{"compound": "Al2HfS5", "space_group": "R3m", "method": "r2SCAN+rVV10", "magnetic moment [μB/atom]": 0.0}
{"compound": "AgRuO(PO4)", "space_group": "C2/c", "method": "r2SCAN+rVV10", "magnetic moment [μB/atom]": 0.0}
{"compound": "Cu2Mo2O5", "space_group": "Pmma", "method": "r2SCAN meta-GGA", "magnetic moment [μB/atom]": 0.0}
{"compound": "CaAgCoF6", "space_group": "P-1", "method": "r2SCAN+U", "magnetic moment [μB/atom]": 0.0}